rhombohedral LiO₄V₂ (space group R3̄m) / r2SCAN+U / imaginary part of the dielectric constant due to interband transitions at 0.5 eV: 20 / imaginary part of the dielectric constant due to interband transitions at 0.75 eV: 7.9 / imaginary part of the dielectric constant due to interband transitions at 1 eV: 5.5 / imaginary part of the dielectric constant due to interband transitions at 1.25 eV: 5.3 / imaginary part of the dielectric constant due to interband transitions at 1.5 eV: 3.6 / imaginary part of the dielectric constant due to interband transitions at 2 eV: 0.66
tetragonal Ni₂RhTi (space group P4/mmm) / r²SCAN / imaginary part of the dielectric constant due to interband transitions at 3 eV: 25 / imaginary part of the dielectric constant due to interband transitions at 5 eV: 7.6
SrMg2Ga2 (space group I4/mmm) / r²SCAN / imaginary part of the dielectric constant due to interband transitions at 3 eV: 8.9 / imaginary part of the dielectric constant due to interband transitions at 5 eV: 4.0
tetragonal GaNbV₂ (space group P4/mmm) / r²SCAN / imaginary part of the dielectric constant due to interband transitions at 3 eV: 21 / imaginary part of the dielectric constant due to interband transitions at 5 eV: 14
VNi2Ir2 (space group C2/m) / r²SCAN / imaginary part of the dielectric constant due to interband transitions at 3 eV: 23 / imaginary part of the dielectric constant due to interband transitions at 5 eV: 6.8
orthorhombic CuN₄Ti₆ (space group Cmcm) / r²SCAN / imaginary part of the dielectric constant due to interband transitions at 3 eV: 11 / imaginary part of the dielectric constant due to interband transitions at 5 eV: 6.8
rhombohedral AuHfN (space group R3̄m) / r²SCAN / imaginary part of the dielectric constant due to interband transitions at 0.5 eV: 0.01 / imaginary part of the dielectric constant due to interband transitions at 0.75 eV: 4.5 / imaginary part of the dielectric constant due to interband transitions at 1 eV: 13 / imaginary part of the dielectric constant due to interband transitions at 1.25 eV: 16 / imaginary part of the dielectric constant due to interband transitions at 1.5 eV: 15 / imaginary part of the dielectric constant due to interband transitions at 2 eV: 27
hP6-B₂W / r²SCAN / imaginary part of the dielectric constant due to interband transitions at 3 eV: 13 / imaginary part of the dielectric constant due to interband transitions at 5 eV: 8.7
ScZr3Ti2 (space group P-62m) / r²SCAN / imaginary part of the dielectric constant due to interband transitions at 3 eV: 14 / imaginary part of the dielectric constant due to interband transitions at 5 eV: 7.3
SrPdGaGe2 (space group I-4m2) / r²SCAN / imaginary part of the dielectric constant due to interband transitions at 0.5 eV: 30 / imaginary part of the dielectric constant due to interband transitions at 0.75 eV: 33 / imaginary part of the dielectric constant due to interband transitions at 1 eV: 30 / imaginary part of the dielectric constant due to interband transitions at 1.25 eV: 16 / imaginary part of the dielectric constant due to interband transitions at 1.5 eV: 26 / imaginary part of the dielectric constant due to interband transitions at 2 eV: 19
YCuP2 (space group Fmm2) / r²SCAN / imaginary part of the dielectric constant due to interband transitions at 0.5 eV: 5.5 / imaginary part of the dielectric constant due to interband transitions at 0.75 eV: 7.8 / imaginary part of the dielectric constant due to interband transitions at 1 eV: 10 / imaginary part of the dielectric constant due to interband transitions at 1.25 eV: 14 / imaginary part of the dielectric constant due to interband transitions at 1.5 eV: 14 / imaginary part of the dielectric constant due to interband transitions at 2 eV: 11
trigonal Ga₂Pt₂SrY (space group P3̄m1) / r²SCAN / imaginary part of the dielectric constant due to interband transitions at 3 eV: 8.4 / imaginary part of the dielectric constant due to interband transitions at 5 eV: 6.3
orthorhombic Au₂Ga₃Mg₈ (space group Cmmm) / r²SCAN / imaginary part of the dielectric constant due to interband transitions at 3 eV: 11 / imaginary part of the dielectric constant due to interband transitions at 5 eV: 2.4
orthorhombic AcCdSi (space group Imma) / r²SCAN / imaginary part of the dielectric constant due to interband transitions at 0.5 eV: 32 / imaginary part of the dielectric constant due to interband transitions at 0.75 eV: 29 / imaginary part of the dielectric constant due to interband transitions at 1 eV: 22 / imaginary part of the dielectric constant due to interband transitions at 1.25 eV: 19 / imaginary part of the dielectric constant due to interband transitions at 1.5 eV: 19 / imaginary part of the dielectric constant due to interband transitions at 2 eV: 19
V3W3Sn2 (space group R32) / r²SCAN / imaginary part of the dielectric constant due to interband transitions at 0.5 eV: 49 / imaginary part of the dielectric constant due to interband transitions at 0.75 eV: 45 / imaginary part of the dielectric constant due to interband transitions at 1 eV: 36 / imaginary part of the dielectric constant due to interband transitions at 1.25 eV: 37 / imaginary part of the dielectric constant due to interband transitions at 1.5 eV: 37 / imaginary part of the dielectric constant due to interband transitions at 2 eV: 32
BiRe2O6 (space group C2/c) / r²SCAN / imaginary part of the dielectric constant due to interband transitions at 0.5 eV: 13 / imaginary part of the dielectric constant due to interband transitions at 0.75 eV: 15 / imaginary part of the dielectric constant due to interband transitions at 1 eV: 14 / imaginary part of the dielectric constant due to interband transitions at 1.25 eV: 11 / imaginary part of the dielectric constant due to interband transitions at 1.5 eV: 11 / imaginary part of the dielectric constant due to interband transitions at 2 eV: 5.0
tetragonal La₂MnNZn (space group P4/mmm) / r²SCAN / imaginary part of the dielectric constant due to interband transitions at 0.5 eV: 61 / imaginary part of the dielectric constant due to interband transitions at 0.75 eV: 60 / imaginary part of the dielectric constant due to interband transitions at 1 eV: 40 / imaginary part of the dielectric constant due to interband transitions at 1.25 eV: 24 / imaginary part of the dielectric constant due to interband transitions at 1.5 eV: 20 / imaginary part of the dielectric constant due to interband transitions at 2 eV: 16
La2Pd4Sn3Ge (space group P-4m2) / r²SCAN / imaginary part of the dielectric constant due to interband transitions at 3 eV: 8.2 / imaginary part of the dielectric constant due to interband transitions at 5 eV: 7.5
cubic CaLaSnZn (space group F4̄3m) / r²SCAN / imaginary part of the dielectric constant due to interband transitions at 0.5 eV: 22 / imaginary part of the dielectric constant due to interband transitions at 0.75 eV: 19 / imaginary part of the dielectric constant due to interband transitions at 1 eV: 20 / imaginary part of the dielectric constant due to interband transitions at 1.25 eV: 23 / imaginary part of the dielectric constant due to interband transitions at 1.5 eV: 17 / imaginary part of the dielectric constant due to interband transitions at 2 eV: 16
tetragonal AlGe₄Ni₃Y₂ (space group P4̄m2) / r²SCAN / imaginary part of the dielectric constant due to interband transitions at 0.5 eV: 56 / imaginary part of the dielectric constant due to interband transitions at 0.75 eV: 28 / imaginary part of the dielectric constant due to interband transitions at 1 eV: 21 / imaginary part of the dielectric constant due to interband transitions at 1.25 eV: 14 / imaginary part of the dielectric constant due to interband transitions at 1.5 eV: 16 / imaginary part of the dielectric constant due to interband transitions at 2 eV: 17
LaPdAg (space group P-62m) / r²SCAN / imaginary part of the dielectric constant due to interband transitions at 3 eV: 12 / imaginary part of the dielectric constant due to interband transitions at 5 eV: 7.1
monoclinic AgPtSr (space group P2₁/c) / r²SCAN / imaginary part of the dielectric constant due to interband transitions at 0.5 eV: 41 / imaginary part of the dielectric constant due to interband transitions at 0.75 eV: 36 / imaginary part of the dielectric constant due to interband transitions at 1 eV: 25 / imaginary part of the dielectric constant due to interband transitions at 1.25 eV: 19 / imaginary part of the dielectric constant due to interband transitions at 1.5 eV: 14 / imaginary part of the dielectric constant due to interband transitions at 2 eV: 12
monoclinic In₂Nb₅ (space group C2/m) / r²SCAN / imaginary part of the dielectric constant due to interband transitions at 3 eV: 19 / imaginary part of the dielectric constant due to interband transitions at 5 eV: 11
RhPdP (space group P4/nmm) / r²SCAN / imaginary part of the dielectric constant due to interband transitions at 3 eV: 14 / imaginary part of the dielectric constant due to interband transitions at 5 eV: 8.0
monoclinic As₄Ca₂HfTi (space group P2/m) / r²SCAN / imaginary part of the dielectric constant due to interband transitions at 3 eV: 12 / imaginary part of the dielectric constant due to interband transitions at 5 eV: 9.3
hexagonal Ru₃Zr₇ (space group P6₃mc) / r²SCAN / imaginary part of the dielectric constant due to interband transitions at 3 eV: 19 / imaginary part of the dielectric constant due to interband transitions at 5 eV: 9.1
LaInGe (space group Cmcm) / r²SCAN / imaginary part of the dielectric constant due to interband transitions at 0.5 eV: 60 / imaginary part of the dielectric constant due to interband transitions at 0.75 eV: 39 / imaginary part of the dielectric constant due to interband transitions at 1 eV: 34 / imaginary part of the dielectric constant due to interband transitions at 1.25 eV: 30 / imaginary part of the dielectric constant due to interband transitions at 1.5 eV: 31 / imaginary part of the dielectric constant due to interband transitions at 2 eV: 24
cubic FeIrRuSi (space group F4̄3m) / r²SCAN / imaginary part of the dielectric constant due to interband transitions at 0.5 eV: 8.8 / imaginary part of the dielectric constant due to interband transitions at 0.75 eV: 11 / imaginary part of the dielectric constant due to interband transitions at 1 eV: 15 / imaginary part of the dielectric constant due to interband transitions at 1.25 eV: 15 / imaginary part of the dielectric constant due to interband transitions at 1.5 eV: 17 / imaginary part of the dielectric constant due to interband transitions at 2 eV: 22
monoclinic Ge₂N₂Sr₃ (space group P2₁/m) / r²SCAN / imaginary part of the dielectric constant due to interband transitions at 3 eV: 6.1 / imaginary part of the dielectric constant due to interband transitions at 5 eV: 5.3
orthorhombic La₃PS₂ (space group Immm) / r2SCAN+rVV10 / imaginary part of the dielectric constant due to interband transitions at 0.5 eV: 7.5 / imaginary part of the dielectric constant due to interband transitions at 0.75 eV: 1.7 / imaginary part of the dielectric constant due to interband transitions at 1 eV: 0.73 / imaginary part of the dielectric constant due to interband transitions at 1.25 eV: 0.60 / imaginary part of the dielectric constant due to interband transitions at 1.5 eV: 0.54 / imaginary part of the dielectric constant due to interband transitions at 2 eV: 1.0
PdAgAu (space group C2) / r²SCAN / imaginary part of the dielectric constant due to interband transitions at 0.5 eV: 33 / imaginary part of the dielectric constant due to interband transitions at 0.75 eV: 18 / imaginary part of the dielectric constant due to interband transitions at 1 eV: 19 / imaginary part of the dielectric constant due to interband transitions at 1.25 eV: 18 / imaginary part of the dielectric constant due to interband transitions at 1.5 eV: 17 / imaginary part of the dielectric constant due to interband transitions at 2 eV: 15
Sr3PdIn3Ge2 (space group P-62m) / r²SCAN / imaginary part of the dielectric constant due to interband transitions at 3 eV: 12 / imaginary part of the dielectric constant due to interband transitions at 5 eV: 4.8